Simulation summary

[r²SCAN] Cu2BeSnS4 [I-42m]: ΔE for the lowest-energy site swap of two unlike atoms = 0.27 eV
[HSE] Mg2V2O7 [P-1]: calculated energy band gap = 4.32 eV
[r²SCAN] CuW23N48 [C222]: cell volume per atom = 20.8 Å³/atom
[r²SCAN, over all directions] Pb3TeSe2 [P-3m1]: conduction-band effective mass = 0.17 mₑ
[r²SCAN+rVV10] Ta2W2O11 [R-3m]: E_f = -2.65 eV atom⁻¹
[r²SCAN+rVV10] PtTe [P42/m], (121) surface: surface energy per unit area = 0.93 J/m²
[HSE] Pr7GaNb8O32 [C2] (remark: 4f levels left out): calculated energy band gap = 4.90 eV
[r²SCAN+rVV10] Ga4GeSb2Se [I-4]: cell volume per atom = 25.9 Å³/atom
[r²SCAN] LiSr3TaO6 [R-3c], (01-12) facet: valence band maximum below the vacuum level = 3.70 eV
[r²SCAN] Hf3V2Ge3 [P63/mcm], (0001) facet (remark: on (0001), with the saddle 0.46 eV below the gas): NH3 dissociation barrier starting from the gas-phase molecule at the r2SCAN level = 0.00 eV
[r²SCAN] silver indium telluride [I-42d]: total magnetic moment per atom = 0.00 Bohr magnetons per atom
[r²SCAN] NaCaSiO3(OH) [P21], (10-1) facet: semi-local DFT electron affinity (EA) = 0.51 eV, semi-local DFT ionization potential (IP) = 5.76 eV
[r²SCAN] Sc2PdAg [P4/mmm], (102) facet: surface energy per unit area = 1.22 J/m²
[r²SCAN] BiMg2O4 [Fd-3m], neutral bismuth vacancy (V_Bi): M_tot(with vacancy) − M_tot(pristine) = 0.01 μ_B
[HSE] KBiO2 [C2/c]: calculated direct gap E_g^dir = 2.71 eV, calculated band gap including spin-orbit coupling = 2.68 eV
[r²SCAN+D4] SbSiTe3 [R-3]: calculated density = 5.40 g/cm3, formation energy ΔE_cp relative to the most competing phases = -24 meV atom⁻¹
[RPA, on RPBE's structures] HfTaC2 [R-3m], (10-14) surface, sites: 2: RPA adsorption energy of CO = -0.54 eV
[r²SCAN+rVV10] MnGe7As8Te20 [P1]: cell volume per atom = 27.4 Å³/atom
[r²SCAN] Ba2DySbO6 [Fm-3m]: calculated density = 7.25 g/cm3, formation energy ΔE_cp relative to the most competing phases = -111 meV atom⁻¹; vs experimental value: density 7.259 g/cm³ (cubic)
[r²SCAN] Au5Ga2 [C2/c] (remark: with spin-orbit coupling): formation energy ΔE_cp relative to the most competing phases = 33 meV atom⁻¹
[r²SCAN+D4] ordered Bi2Se1.5S1.5 [Pmc21]: incompressibility = 33 GPa
[r²SCANh] AlVW2O8 [P2/c]: total magnetic moment per atom = 0.00 Bohr magnetons per atom
[r²SCAN] TiGeSi [Cmcm]: cell volume per atom = 15.1 Å³/atom
[r²SCAN] Fe6Ga2Al [P-3m1]: shear modulus G = 74 GPa, E = 193 GPa